{"compound": "bare TiN(100) surface", "system": "I atom (in H2ISi; bonded to Si, and to Ti of the surface) of the adsorbed product of the step SiH2I2 → SiH2I* + I*, θ = 0.86 nm⁻²", "method": "PBEsol ΔSCF on r2SCAN+rVV10 geometries", "remark": "not checked against measurements; the program warned about the relaxation's electronic state; the product may have lower forms", "ΔBE(I 3d5/2) vs. I bonded to Si in SiH2I2(g) (adsorbate-free surface work function Φ added) [eV]": -3.58}
{"compound": "3R-moly disulfide", "space_group": "R3m, rhombohedral", "system": "potassium replacing molybdenum", "method": "r2SCAN+rVV10 with HSE06 band edges", "remark": "a further charge may be stable", "maximum stable charge state [e]": 0.00}
{"compound": "bare ZrN(100) following chlorine adsorption, 2.4 × 10¹⁴ cm⁻² Cl added", "system": "in-plane supercell area: 0.84 nm2", "method": "r2SCAN+rVV10", "remark": "from a provisional projection", "arithmetic mean of the Cl-Zr ICOHP over added Cl atoms bonded to 1 Zr [eV]": -4.65, "average covalent bond order ICOBI between Cl and Zr for newly added Cl bonded to 1 Zr": 0.76}
{"compound": "Rh(C2H4)2Cp adsorbed on Rh(100)", "method": "rev-vdW-DF2", "remark": "an adsorbate's ring lies on the surface, and has nearly left its metal; some starts fell apart, so it may be short-lived", "minimum Rh-Rh bond length between adsorbate and surface [Å]": 2.60, "minimum adsorbate–surface C–Rh distance [Å]": 2.11, "minimum adsorbate–surface H–Rh distance [Å]": 1.88, "longest Rh–C bond in the adsorbed species [Å]": 2.27, "longest C-C bond length in the adsorbate [Å]": 1.49, "longest C–H bond in the adsorbed species [Å]": 1.16}
{"compound": "an N vacancy with added F near the interface of SiO2 on GaN(1-100)", "system": "0.5 Å into the GaN from interface 1", "method": "HSE06", "remark": "one site in one model; the defect moves or rebonds away from this site; includes a wider rearrangement of the stack; not checked against measurements", "F binding energy, EF at the valence band top of GaN, reference interstitial F 5.2 Å into GaN, positive when bound [eV]": 3.49, "ΔEb (positive if bound) with respect to F_i 5.2 Å deep in the GaN, EF at midgap(GaN) [eV]": 3.49}
{"compound": "cubic diindium trioxide", "system": "bromine replacing oxygen, spin-polarized, total moment 1 μB at charge state +2 and 0 μB at charge state +1", "method": "HISS", "remark": "the host also self-traps holes; such values missed their lab check", "E_opt (vertical), hole photoionization to the valence band from charge +2 [eV]": 2.24}
{"compound": "rutile titanium(IV) oxide", "space_group": "P42/mnm, tetragonal", "system": "oxygen vacancy, charge 0, spin 1, about C1 symmetry, nucleus: O with 3 Ti at 1.87 to 2.00 Å, 9.32 Å from the atom with the most spin", "method": "HSE06", "isotropic ¹⁷O hyperfine constant A_iso [MHz]": 3.55, "¹⁷O dipolar hyperfine coupling T (A∥ = a_iso + 2T) [MHz]": -1.66, "local spin population from Voronoi analysis [electrons]": 0.014, "Ns↑ − Ns↓ in the atom's PAW sphere [electrons]": -0.001, "PAW-sphere p spin population of the atom [electrons]": -0.010}
{"compound": "outward hopping of atomic F at the Nb(110) facet", "system": "F areal density 1.6 nm⁻², from the energetically preferred site 2.15–4.3 Å below the surface to that in the top 2.15 Å", "method": "BEEF-vdW on rescaled rev-vdW-DF2 geometries", "remark": "not checked against measurements", "overall barrier height excluding zero-point energy [eV]": 0.82}
{"compound": "thermal atomic layer deposition of Mo2N from MoBr4 followed by NH3 on the Mo/N-terminated (001) surface of β-Mo2N", "system": "doses: 10 Pa for 2 s then 100 Pa for 10 s, with 5 s purges", "method": "a mean-field microkinetic model on r2SCAN+rVV10//rev-vdW-DF2 (worse than guessing on published processes)", "remark": "this model missed its lab check; the model lacks some of a nitride's states, so a lack of growth may be false; growth from the precursor alone may be false; saturation is unsure, as dense layers rebuild the surface; no growth of Mo2N; that may be false, as this functional puts deposition too far uphill", "net Mo growth per cycle at 200 °C [atoms/nm²]": 0.00, "net N growth per cycle at 200 °C [atoms/nm²]": 0.00, "net Mo growth per cycle at 300 °C [atoms/nm²]": 0.00, "net N growth per cycle at 300 °C [atoms/nm²]": 0.00}
{"compound": "monoclinic zirconium(IV) oxide", "system": "germanium replacing zirconium next to germanium replacing zirconium, charge +1, spin 1/2, about Ci symmetry, nucleus: Zr with 7 O at 2.02 to 2.72 Å, 2.72 Å from the atom with the most spin, mean of 2 alike", "method": "PBEsol on HSE06 geometries", "remark": "the isotropic part lacks core polarization", "⁹¹Zr anisotropic hyperfine coupling constant b (A∥ = a + 2b) [MHz]": -0.29}
{"compound": "wurtzite aluminium nitride", "system": "germanium replacing aluminum next to the nitrogen vacancy, charge -3, spin 1/2, about Cs symmetry, nucleus: Al with 3 N at 1.91 to 1.92 Å and 1 Ge at 2.37 Å, 2.37 Å from the atom with the most spin", "method": "DD-PBE0 on HSE06 geometries", "remark": "the isotropic part lacks core polarization", "a_iso(²⁷Al) [MHz]": -21.8, "²⁷Al anisotropic hyperfine constant b (A∥ = a + 2b) [MHz]": 1.33}
{"compound": "hafnium(IV) silicate", "space_group": "I41/amd, tetragonal", "system": "lanthanum replacing hafnium next to yttrium replacing hafnium, charge 0, spin 1, about C1 symmetry, nucleus: Si with 4 O at 1.60 to 1.62 Å, 6.25 Å from the atom with the most spin", "method": "r2SCAN on HSE06 geometries", "remark": "the defect's images may have set the spin's place; the isotropic part lacks core polarization", "isotropic hyperfine interaction with the ²⁹Si nucleus [MHz]": 12.4, "A_dip(²⁹Si) (A∥ = A_iso + 2A_dip) [MHz]": -0.01}
{"compound": "F-terminated diamond(100)-(2×1) with one F per dimer atom", "system": "etch step F(g) → F (on the site's own C), with the surface's C-C parted (the first reaction of F• near the C-C back bond of (*C)2(*CF)CF), in-plane supercell area: 1.01 nm2", "method": "r2SCAN+rVV10", "net Bader charge on the reacting C atom at the saddle point [e]": 0.77, "net Bader charge on the reacting F atom at the saddle point [e]": -0.44}
{"compound": "Si(111) surface with each topmost Si atom capped by one OH", "system": "Hf atom (bonded to 4 Cl, and to 2 O of the surface) of intact adsorbed HfCl4, θ = 0.87 nm⁻²", "method": "r2SCAN on r2SCAN+rVV10 geometries", "remark": "an idealized termination", "Hf Bader charge (ground state) [e]": 2.47}
{"compound": "a-In-Zn-O (cation ratio In:Zn = 5:1)", "system": "O atom (bonded to 4 In; 3.09 Å from the defect) at an O vacancy (charge 0; the missing O was bonded to 1 In and 2 Zn; nearest metals Zn at 1.6 Å, Zn at 1.6 Å, In at 1.8 Å, In at 3.1 Å and In at 3.6 Å)", "method": "HSE06 on r2SCAN geometries", "remark": "such values missed their lab check; a learned potential made the glass", "C_Q(¹⁷O) [MHz]": 3.76}
{"compound": "amorphous In-Ga-Zn oxide (In:Ga:Zn = 1:4:1)", "system": "Ga atom (bonded to 5 O; to 4 O without the defect; 3.80 Å from the defect) at interstitial H (charge -1; as H on metal; nearest metals Zn at 1.8 Å, In at 1.9 Å, Ga at 2.9 Å, Zn at 2.9 Å and In at 3.1 Å)", "method": "r2SCAN", "remark": "not checked against measurements; a learned potential made the glass; usually not the lowest form at this charge; without the cell's charged background, about 0.2 eV higher per unit of positive charge; with the core hole its sign may differ", "initial-state ΔBE(Ga 1s) vs. the Ga mean in the defect-free film [eV]": -0.41, "initial-state chemical shift of the Ga 1s XPS binding energy from the same atom's defect-free value [eV]": -0.30}